Simulation summary

C5Si3 (space group No. 8) by r²SCAN -> density 3.261 g/cm³, mean distance to the nearest neighbour 1.731 Å, lattice constant a 9.783 Å, lattice constant b 2.959 Å, lattice constant c 5.151 Å, β of the conventional cell 99.64 °
HfZrMoCu (space group F-43m) by r²SCAN -> density 10.09 g/cm³, mean distance to the nearest neighbour 2.842 Å, lattice constant a 6.562 Å, mean distance from the Cu site to its 8 nearest neighbours 2.842 Å
Pb4Se2STe (space group No. 8) by HSE06 -> density 7.955 g/cm³, mean distance to the nearest neighbour 3.028 Å, lattice constant a 14.57 Å, lattice constant b 4.387 Å, lattice constant c 7.603 Å, β of the conventional cell 99.86 °
SnTi2Mg (space group No. 123) by r²SCAN -> density 5.318 g/cm³, mean distance to the nearest neighbour 2.930 Å, lattice constant a 4.144 Å, lattice constant c 4.341 Å, mean distance from the Ti site to its 12 nearest neighbours 2.977 Å
B2In2PAs3 (space group Cm) by r²SCAN -> density 5.253 g/cm³, mean distance to the nearest neighbour 2.187 Å, lattice constant a 14.52 Å, lattice constant b 3.776 Å, lattice constant c 6.545 Å, β of the conventional cell 116.7 °
CuAgSb2 (space group No. 38) by r²SCAN -> density 7.300 g/cm³, mean distance to the nearest neighbour 2.703 Å, lattice constant a 4.659 Å, lattice constant b 4.771 Å, lattice constant c 8.493 Å, mean distance from the Ag site to its 7 nearest neighbours 2.767 Å
V4ScZr3Ge4 (space group No. 107) by r²SCAN -> density 6.671 g/cm³, mean distance to the nearest neighbour 2.646 Å, lattice constant a 5.268 Å, lattice constant c 14.58 Å, mean distance from the Sc site to its 5 nearest neighbours 2.781 Å
La2S3 (space group No. 148) by r²SCAN -> density 3.927 g/cm³, mean distance to the nearest neighbour 2.865 Å, lattice constant a 7.372 Å, lattice constant c 20.16 Å, mean distance from the La site to its 6 nearest neighbours 2.907 Å; vs expt.: La2S3 (phase not stated): density 4.91 g/cm³ (hexagonal)